{"compound": "gaseous OsF5", "system": "name: osmium pentafluoride", "method": "ωB97X-D3(BJ)", "shortest Os-F distance (center to ligand) [Å]": 1.810, "longest Os-F distance (center to ligand) [Å]": 1.858, "smallest F-Os-F angle [degrees]": 89, "largest F-Os-F angle [degrees]": 165}